Computed values

Formula; Symmetry; Case; Method; Remark; Result; experiment
rhombohedral PbGe₂Si₇; R3m, #160; -; DFT (PBE); -; electronic density of states near the Fermi level (within about 0.2 eV) 0.098 states/eV per atom; -
orthorhombic NbVO₄; Imm2, #44; -; revPBE; doubtful; "electronic density of states near the Fermi level (within about 0.2 eV) 0.157 states/eV per atom; spin polarization near E_F 93.13 %"; -
orthorhombic OsB2; Pmmn; -; DFT-LDA; -; electronic density of states near the Fermi level (within about 0.2 eV) 0.207 states/eV per atom; -
rhombohedral HfMoSiN; R3m, #160; -; LAK; -; "electronic density of states near the Fermi level (within about 0.2 eV) 0.674 states/eV per atom; Fermi-surface average of v_F 3.242 10⁵ m/s"; -
tetragonal HgCs₂PBr₆; P4/mmm, #123; -; DFT (PBEsol); -; electronic density of states near the Fermi level (within about 0.2 eV) 0.124 states/eV per atom; -
cubic Fe₂Hf; Fd-3m, #227; -; r2SCAN meta-GGA; -; "electronic density of states near the Fermi level (within about 0.2 eV) 0.482 states/eV per atom; spin polarization near E_F 0.60 %; maximum site-projected spin moment 2.241 μ_B"; -
B20 MnSi; P213; +1% biaxial strain in the (001) plane, other dimensions held; DFT (PBE); -; "electronic density of states near the Fermi level (within about 0.2 eV) 0.609 states/eV per atom; spin polarization near E_F -52.83 %; maximum site-projected spin moment 1.033 μ_B"; unstrained MnSi (cubic B20, P213): ordered moment = 0.4 μB (for Mn, helimagnetic ordered state)
rutile VO₂; P4₂/mnm, #136; ε_[001] = -1%, uniaxial; PW91; -; "electronic density of states near the Fermi level (within about 0.2 eV) 0.489 states/eV per atom; spin polarization near E_F 87.25 %; maximum site-projected spin moment 0.905 μ_B"; -